DFT results

- HfZrTi2O8 (Cmm2), P substituting for O (site 2 of 4), 12.5% P: GGA-PBEsol net spin moment of the cell 1 μB, largest spin moment on one atom 0.343 μB
- bixbyite In2O3 (Ia-3), Zn on the In site (Zn_{In}) (site 2 of 2), 1 in 16: DFT-LDA net spin moment of the cell 1 μB, largest spin moment on one atom 0.107 μB
- InGaZnO4 (R3m), Hg on the Ga site (Hg_{Ga}), 1 in 4: DFT-LDA (remark: doubtful: the moment doesn't fit the electron count, so bands are partly filled on this k-mesh) net spin moment of the cell 0.500 μB, largest spin moment on one atom 0.107 μB
- ZnSiO3 (R32), Cu substituting for Zn, 1 in 8: GGA-PBEsol net spin moment of the cell 1 μB, largest spin moment on one atom 0.596 μB
- GeSi5N8 (I-4), O on the N site (O_{N}) (next to 1 Ge and 2 Si), 1 in 16: GGA-PBEsol net spin moment of the cell 0.999 μB, largest spin moment on one atom 0.324 μB
- orthorhombic CaCl2 (Pnnm), Sb on the Ca site (Sb_{Ca}), 25% Sb: GGA-PBE net spin moment of the cell 1 μB, largest spin moment on one atom 0.436 μB
- ZrTi3O8 (C222), neutral O vacancy (V_{O}) (site 1 of 3), 36-atom cell: GGA-PBEsol (remark: doubtful) net spin moment of the cell 0.258 μB, largest spin moment on one atom 0.043 μB
- In2PAs (P-4m2), neutral As vacancy (V_{As}), 32-atom cell: PBE0 net spin moment of the cell 1 μB, largest spin moment on one atom 0.054 μB
- InGaSe2 (P-3m1), Fe on the Ga site (Fe_{Ga}), under -1.2% of biaxial strain in the (0001) plane, 12.5% Fe: r2SCAN+rVV10 (remark: doubtful) net spin moment of the cell 4.996 μB, largest spin moment on one atom 3.636 μB
- cubic BAs (F-43m), neutral As vacancy, 54-atom cell: GGA-PBE (remark: doubtful) net spin moment of the cell 0.925 μB
- BaMn2Sb2 (I4/mmm), La on the Ba site (La_{Ba}), 1 in 5: TPSS (remark: doubtful) net spin moment of the cell 0.350 μB, largest spin moment on one atom 3.628 μB
- InS, P on the S site (P_{S}) in a sheet, 12.5% P: GGA-PBEsol (remark: doubtful) net spin moment of the cell 0.994 μB
- WMo3Se5Te3 (P3m1), neutral H interstitial defect (H_{i}), 36-atom cell: DFT-LDA (remark: doubtful) net spin moment of the cell 0.184 μB, largest spin moment on one atom 0.040 μB
- Sb4S3Te3, Br on the S site (Br_{S}) (5-fold site) in a sheet, 1 in 6: HSE (remark: doubtful) net spin moment of the cell 0.000 μB, largest spin moment on one atom 0.000 μB
- rhombohedral FeF3 (R-3c), neutral Li interstitial defect (Li_{i}), under +1.5% of biaxial strain in the (0001) plane, 32-atom cell: GGA-PBE (remark: doubtful) net spin moment of the cell 0.043 μB, largest spin moment on one atom 3.798 μB
- MgZn3O4 (P-43m), Cu on the Zn site (Cu_{Zn}), 8.33% Cu: GGA-PBE net spin moment of the cell 1 μB, largest spin moment on one atom 0.574 μB